Calculated properties

[r2SCAN ΔSCF on r2SCAN+rVV10 geometries] bare β-Si3N4(0001), surface Si atom (bonded to 3 N, and to F of the adsorbate; 0.4 Å below the adsorbate-free surface's top heavy atom; one of 2 alike) beside reacted SiF4 (split into F3Si (on N and Si) and F (on Si)), coverage 0.67 per nm² (remark: its lab check passed, but had no case like this; the surface is metastable, as it has a lower form; other products may be lower): core-level Si 2p3/2 binding energy (from the vacuum level of the adsorbate-free surface, calibrated to one measured line) = 107.67 eV, core-level Si 2p3/2 binding-energy shift (relative to the substrate's own line) = 0.86 eV, initial-state part of the Si 2p3/2 shift (relative to the substrate's own line) = 0.71 eV, final-state (screening) part of the Si 2p3/2 shift (relative to the substrate's own line) = 0.15 eV